Simulation summary

MACE-MPA-0 (machine-learned potential) predicts that Pb₃GeO₈ [P2] has an aggregate shear-wave velocity VS of 2.396 km s⁻¹ and a Debye temperature ΘD from the average sound velocity of 339.3 K. hybrid DFT (HSE06) gives Te substituting for Ti (site 1 of 2) in La4Ti3O12 [R-3] (1 in 6) a substitution energy of 9.09 eV.